Calculated properties

crystal, space group, case, theory, result
TiN, Fm-3m, "S_i, energetically most favorable site, S dislodges N and takes its place, 6 Ti and 6 N around S, host N moved off regular sites", r2SCAN, closest S-Ti contact 2.31 angstrom; closest S-N contact 2.94 angstrom; off-center displacement of S from the vacancy at the nearest ideal N site 0.12 angstrom
S substituting for Ti at the (131) twin boundary in C54 TiSi2, -, "1.37 solute atoms per nm², with a the shortest axis and c the longest", r2SCAN, "min. S-Ti interatomic distance, d_min 2.37 angstrom; min. S-Si interatomic distance, d_min 2.39 angstrom; S solute Bader net charge -1.17 e; Δδn (normal expansion, relative to clean GB) 0.04 angstrom"